Calculated properties

Compound & Space group & measured & Functional & Shear modulus G [GPa] & E [GPa] \\
\hline
TiAl3 & I4/mmm, no. 139 & TiAl3 (DO_22, I4/mmm): Young's modulus = 216 GPa (298 K); TiAl3 (tI8, I4/mmm): shear modulus = 93 GPa (polycrystal, average of single-crystal constants) & r2SCAN & 97 & 227 \\